Computed values

NbWS2Te2, neutral antisite sulfur on the tellurium sublattice (next to 2 Nb and 1 W) in a sheet, 36-atom cell, from the pure elements | r²SCAN+SOC (remark: doubtful: it includes the strain energy of another functional's geometry) | E_f -1.16 eV
tetragonal ordered Ta0.5Nb0.5Mo3 (space group P4/mmm), neutral antisite tantalum on the niobium sublattice, 32-atom cell, from the pure elements | r²SCAN+SOC | E_f -0.13 eV
tetragonal beryllium cadmium selenide BeCdSe2 (space group P-4m2), neutral beryllium vacancy, 32-atom cell, from the pure elements | TPSS (remark: doubtful: it includes the strain energy of another functional's geometry) | E_f 3.10 eV
monoclinic potassium zinc telluride K2ZnTe2 (space group C2/c), neutral zinc vacancy, 30-atom cell, from the pure elements | HSE06 (remark: doubtful: it includes the strain energy of another functional's geometry) | E_f 3.17 eV
In4NAs3 (space group P21), neutral In vacancy (site 4 of 4), 32-atom cell, from the pure elements | r2SCAN (remark: doubtful: it includes the strain energy of another functional's geometry) | E_f 1.56 eV
monoclinic tin silicide SnSi6 (space group C2/m), neutral tin vacancy, 42-atom cell, Sn-rich | HSE06 (remark: doubtful: it includes the strain energy of another functional's geometry) | E_f 2.64 eV
monoclinic calcium sulfide Ca6S5 (space group C2/m), neutral hydrogen interstitial defect, 33-atom cell, S-rich | MACE-MPA-0 (machine-learned potential) | E_f -0.90 eV
CaPt2ZnSi (space group P4/nmm), neutral Ca vacancy, 30-atom cell, from the pure elements | r2SCAN | E_f 3.42 eV